Ta3Co2Si (Fd-3m)
functional: r2SCAN
magnetic moment: 0.34 μ_B/atom

CaHgO2 (R-3m, No. 166)
functional: r2SCAN for the defects, against the other code's G0W0 band edges
p-type Fermi-level pinning energy relative to the G₀W₀ valence band maximum: 0.24 eV
depth of the n-type pinning level below the G₀W₀ quasiparticle CBM: 0.21 eV

Y11ThTa3TcO28 (P2, No. 3)
functional: r2SCAN
atomic volume: 13.3 Å3/atom

ordered Hf0.5Zr0.5I4 (P2/c, No. 13)
functional: the study of doping limits (r2SCAN+rVV10, against HSE06's band edges)
E_CBM − E_pin for n-type doping: -0.67 eV

LiAl7O2N6 (Pmc21, No. 26)
functional: r2SCAN
bulk modulus B0: 171 GPa

pyrite-type iridium ditelluride
functional: r2SCAN+rVV10
modulus of elasticity in shear: 63 GPa
Young's modulus (Y): 163 GPa

SnTa2O6 (C2/c, No. 15)
functional: r2SCAN+rVV10
magnetic moment: 0.00 μ_B/atom

Ba4ScHfTa2O12 (R-3m, No. 166)
functional: r2SCAN
modulus of elasticity in shear: 99 GPa
Young's modulus (Y): 249 GPa